r²SCAN with semicore states run on a-InGaZnO₄ (cooling rate 270 K/ps), In atom (bonded to 6 O at 2.09 to 2.36 Å), quenched sample no. 7, free of defects (remark: such values missed their lab check, which had only other elements; a learned potential made the glass) finished: ¹¹⁵In quadrupole coupling C_Q (eQV_zz/h) = 133 MHz